DFT results

According to DD-PBE0 on HSE06 geometries, chromium replacing indium in bixbyite In₂O₃ (charge +2, spin 1/2, on the In site with 6 O at a mean 2.19 Å, about C2 symmetry, nucleus: In with 6 O at 2.09 to 2.37 Å, 3.86 Å from the atom with the most spin, mean of 2 alike) (remark: the isotropic part lacks core polarization) has a ¹¹⁵In isotropic hyperfine constant of 27.4 MHz and an axial component of the ¹¹⁵In hyperfine tensor, (A∥ − a_iso)/2 of 0.58 MHz.

According to r²SCAN on HSE06 geometries, a phosphorus vacancy defect paired with a hydrogen interstitial defect in cubic InP (space group F-43m) (charge +1, spin 1/2, about Cs symmetry, nucleus: In with 4 P at 2.56 to 2.57 Å, 4.26 Å from the atom with the most spin) (remark: this charge is never the stable one; the isotropic part lacks core polarization; in a test radical the isotropic part was over 25% off the all-electron value) has a ¹¹⁵In isotropic hyperfine constant of 120 MHz and an axial component of the ¹¹⁵In hyperfine tensor, (A∥ − a_iso)/2 of 6.19 MHz.